Crystal & Case & Functional & Remark & O 1s BE shift vs. mean O BE of the defect-free film [eV] \\
\hline
a-InGaZnO$_{4}$ obtained at a quenching rate of 3 K ps⁻¹ & O atom (neighbours Ga at 1.79 Å (which has 3 O), In at 2.14 Å (5 O), In at 2.25 Å (6 O); 1.99 Å from the defect) at an O vacancy (charge +2; the missing O was bonded to 1 In and 2 Ga; nearest metals Ga at 2.2 Å, In at 2.5 Å, Ga at 2.7 Å, Ga at 3.2 Å and In at 3.7 Å) & HSE06 ΔSCF on r²SCAN geometries & not checked against measurements; a learned potential made the glass; includes a lasting rearrangement of the glass; without the cell's charged background, about 0.2 eV higher per unit of positive charge & 0.44 \\